DFT results

Calculations on a surface Mo atom (bonded to 10 Mo, and to Ga of the adsorbate; 0.1 Å below the adsorbate-free surface's top heavy atom; one of 3 alike) beside reacted GaEt3 (split into C4H10Ga (on Mo) and C2H5 (on Mo)) on pristine Mo(110) (coverage 0.89 per nm²) with r²SCAN ΔSCF on r²SCAN+rVV10 geometries (remark: its lab check passed, but had no case like this; other products may be lower) yield a Mo 3d5/2 core-electron binding energy (CEBE) from E_F on a scale anchored to one measured line of 227.55 eV, a molybdenum 3d5/2 core-electron binding energy shift (ΔCEBE) from the same level in the substrate of -0.34 eV, a Mo 3d5/2 core-level shift excluding final-state screening, relative to the same line of the substrate of -0.26 eV and a final-state (screening) contribution to the Mo 3d5/2 binding energy shift from the substrate line of -0.08 eV.